Task: estimate the CHGNet 0.3.0 (machine-learned potential) result for CdAs2 (cadmium diarsenide) (I4122) (+1% (001) biaxial strain).
Answer: lowest optical phonon at the zone centre (negative if imaginary) 37.73 cm⁻¹

Task: estimate the PET-MAD-S 1.6 (machine-learned potential) result for Al3NP2 (P3m1).
Answer: elastic constant C44 52.45 GPa, Poisson's ratio (Hill average) 0.263, Vickers hardness (empirical estimate) 8.239 GPa, longitudinal speed of sound in a polycrystal 8.125 km/s, transverse speed of sound in a polycrystal 4.606 km/s and elastic Debye temperature 594.4 K

Task: estimate the PBEsol result for Fe3Pt2Ni3 (P4mm).
Answer: lattice constant a 3.621 Å, lattice constant c 7.358 Å, density 12.63 g/cm³, mean distance to the nearest neighbour 2.537 Å, shortest distance from Fe to its first shell of neighbours 2.511 Å and longest distance from Fe to its first shell of neighbours 2.677 Å

Q: What does vdW-DF-cx give for Pb4Sb2S5Te2 (R-3m) (uniaxial [1-100] strain of -0.8%) (remark: doubtful: the gap is so narrow that the bands may be inverted)?
A: The mean electron mass is 0.10 electron masses.